Simulation summary

Within r2SCAN, an Al-for-As substitution in Fe<sub>3</sub>As (Pm-3n, #223) (substitution level 1/8) is found to have a N(E) within ~0.4 eV of E<sub>F</sub> of 0.480 states/eV per atom, a degree of spin polarisation around E<sub>F</sub> of -42.27 % and a maximum local spin moment of 2.784 μB. Within HSE12, Ba2CuO2F2 (I4/mmm) is found to have a N(E) within ~0.4 eV of E<sub>F</sub> of 0.085 states/eV per atom. Within r2SCAN, a neutral Y vacancy defect (site 2 of 4) in ScY<sub>4</sub>Se<sub>7</sub> (Cm, #8) (36-atom supercell) is found to have a N(E) within ~0.4 eV of E<sub>F</sub> of 0.005 states/eV per atom. A neutral Hf vacancy in Sc2Hf2N3 (P-1) (28-atom cell) was studied in r2SCAN, where its N(E) within ~0.4 eV of E<sub>F</sub> equals 0.322 states/eV per atom. the Mg<sub>2</sub>Si (001) surface (Pnma, #62) (d<sub>slab</sub> = 4.0 Å) was studied in r2SCAN, where its E<sub>surf</sub> equals 0.71 J/m². An Ag-for-Cu substitution (site 1 of 2) in AlInCu<sub>2</sub>O<sub>4</sub> (Pmma, #51) (substitution level 1/8) was studied in HSE06, where its theoretical largest energy gap near the Fermi level equals 2.246 eV and its theoretical HOMO-LUMO gap equals 2.246 eV. Ga<sub>2</sub>SiO<sub>5</sub> (Cmcm, #63) was studied in BEEF-vdW, where its hole eff. mass (directional harmonic avg.) equals 1.577 mₑ. Within r2SCAN, a H-for-O substitution (next to 1 Te) in γ-TeO<sub>2</sub> (substitution level 1/16) is found to have a net spin magnetisation per cell of 0.999 μB and a maximum local spin moment of 0.285 μB. A Sn-for-vanadium substitution in B2 RuV (Pm-3m, #221) (substitution level 1/16) was studied in SG4, where its substitution energy equals 0.08 eV. AlScGa<sub>4</sub>Y<sub>2</sub>N<sub>8</sub> (Amm2, #38) was studied in rSCAN (remark: doubtful: it includes the strain energy of another functional's geometry), where its energy of mixing ΔE<sub>mix</sub> (reference states: YGa<sub>2</sub>AlN<sub>4</sub> and YGa<sub>2</sub>ScN<sub>4</sub>, both in space group Pmm2) equals 5.614 meV/atom. Within r2SCAN+SOC, a neutral Cu vacancy defect in Al<sub>9</sub>Cu<sub>2</sub>Ir (P4/mmm, #123) (48-atom supercell) is found to have a N(E) within ~0.4 eV of E<sub>F</sub> of 0.320 states/eV per atom. Neutral N in an interstitial position in InNi<sub>6</sub>V (P4/mmm, #123) (32-atom supercell) was studied in MS-PBEl, where its N(E) within ~0.4 eV of E<sub>F</sub> equals 0.715 states/eV per atom. Within MGGAC, V substituting for Mo in Mo3Al2C (P4132) (1 in 12) is found to have a N(E) within ~0.4 eV of E<sub>F</sub> of 0.594 states/eV per atom. Within HSEsol, Sc4RhPd2Au (R-3m) is found to have a N(E) within ~0.4 eV of E<sub>F</sub> of 0.474 states/eV per atom. Within MEAM (force field), CuNi<sub>3</sub> (C2/m, #12) is found to have a mean atomic volume of 11.1 Å3/atom. Within PBEsol, MoTi<sub>2</sub>CrN<sub>4</sub> (P3m1, #156) is found to have a lowest Γ-point phonon frequency excluding acoustic modes (imaginary reported as negative) of 147.4 cm-1.